{"formula": "rock salt GaN with Mg on 4.17% of the cation sites and Nb on 2.08% of the cation sites", "case": "stress-free, one quasi-random Ga45Mg2NbN48 cell", "xc": "HSE06 on r2SCAN+rVV10 geometries", "remark": "not checked against measurements", "ΔE_VBM with respect to the wurtzite phase (aligned at anion sites) [eV]": 0.12, "E_CBM − E_CBM(wurtzite), aligned at the anions [eV]": -1.16}
{"formula": "decomposition of surface-bound HCN to surface-bound CH and nitrogen adatom on Rh(111)", "xc": "harmonic transition-state theory on RPBE//rev-vdW-DF2", "log₁₀ of the forward rate constant kf (s⁻¹) at 200 °C": 3.4, "log₁₀ of the forward rate constant kf (s⁻¹) at 300 °C": 5.0, "log₁₀ of the forward rate constant kf (s⁻¹) at 400 °C": 6.2, "log10 of the reverse reaction rate per site in s⁻¹ at unit coverages and 300 °C": -0.3, "reactive sticking coefficient at 300 °C (log10)": -5.2}